Computed values

DFT-PBEsol run on MgPb4S5 [Immm] finished: computed minimum direct band gap = 0.669 eV